According to r2SCAN+rVV10, the etch step (*Si)2(*SiI)SiI + I(g) → (*Si)2SiI2 + *SiI• (I• breaking the Si-Si dimer bond) on Si(100)-(2×1), with one I on each dimer atom (1.18 nm² cell) (remark: a ligand bridges two atoms, which the equation doesn't show; includes the strain of a crowded layer; its electronic state is in doubt) has a product-state length of the new Si-I bond of 2.44 angstrom.